Simulation summary

formula; symmetry; case; functional; remark; result
Co2Cu4Al; Cm; -; HSE06; -; "density of electronic states g(E) within roughly 0.4 eV on either side of the Fermi level 0.281 states/eV per atom; degree of spin polarisation around EF -12.86 %; max. atomic spin moment ms 2.122 μ_B"
Ga₄BAs₃Sb₂; No. 8; -; r2SCAN; -; "calculated maximum bandgap in the neighbourhood of the Fermi energy 0.573 eV; calculated ε(lowest unoccupied) − ε(highest occupied) 0.573 eV"
(010) Cd₃Se₂Te surface; No. 44; 13.2-Å-thick slab; HISS; -; E_vac − E_VBM 6.13 eV
BaScP₂O₈; No. 164; neutral H at an interstitial site, 36-atom simulation cell; r2SCAN; -; density of electronic states g(E) within roughly 0.4 eV on either side of the Fermi level 0.566 states/eV per atom
HfZr₄Zn; No. 123; -; PBEsol; -; formation enthalpy -0.07 eV per atom
Cs2CeCl6; P-3m1; (0001) surface, 6.0 Å film; HSE06; -; specific surface energy 0.04 J m⁻²
MnSnIn₄S₈; No. 160; neutral Sn-on-S antisite defect (next to 3 In and 1 Sn), 28 atoms per supercell, pure elements as reference; r2SCAN; "not the ground state; doubtful"; energy of formation 2.41 eV
Ti2RhNiSb2; R3m; neutral Ni vacancy, 24-atom cell, from the pure elements; PBEsol; -; energy of formation 1.04 eV
Sr₇Ca₃; No. 2; -; PBEsol; without LO-TO splitting; highest optical phonon frequency at Γ 128 cm-1
(001) Ba₂Ag₂S₂Se surface; No. 12; 17.8-Å-thick slab; r2SCAN; -; conduction band minimum below the vacuum level 2.98 eV
(010) NiTi surface; No. 62; 4.1-Å-thick slab; r2SCAN; -; workfunction 4.32 eV
CaNi₂In₂; No. 12; -; PET-OMat-S (machine-learned potential); -; bulk modulus B0 65 GPa
GeSi₃C; No. 166; neutral C-on-Ge antisite defect, 40-atom simulation cell; GFN1-xTB (tight binding); -; density of electronic states g(E) within roughly 0.4 eV on either side of the Fermi level 0.182 states/eV per atom
Pb₄S₂SeTe; No. 166; neutral S-on-Se antisite defect, 32-atom simulation cell; r2SCAN; -; "average nearest-neighbor outward relaxation at the defect site -0.050 angstrom; maximum change in position of a host atom 0.051 angstrom"
(100) CsAlTe₂ surface; No. 15; 11.1-Å-thick slab; LDA; -; conduction band minimum below the vacuum level 3.03 eV
ScURe4; P63mc; -; PBEsol; -; calculated bandgap energy 0.00 eV